Simulation summary

monoclinic ZrO2 [P21/c], Ta on Zr's site next to Y on Zr's site, charge -1, spin 1/2, about C1 symmetry, nucleus: Zr with 7 O at 2.01 to 2.31 Å, 3.93 Å from the atom with the most spin | HSE (remark: hardly checked against measurements for such a metal; the isotropic part lacks core polarization) | ⁹¹Zr anisotropic hyperfine coupling constant b (A∥ = a + 2b) 0.91 MHz
ordered Hf₀.₅Zr₀.₅O₂ [Pc], Al_Zr–C_O complex, polar orthorhombic phase, Hf and Zr in alternate (001) planes, charge 0, spin 1/2, on the O site with 1 Hf and 2 Zr at a mean 2.11 Å, about C1 symmetry, nucleus: Zr with 7 O at 2.11 to 2.29 Å, 3.09 Å from the atom with the most spin | HSE (remark: the isotropic part lacks core polarization) | ⁹¹Zr anisotropic hyperfine coupling constant b (A∥ = a + 2b) -1.22 MHz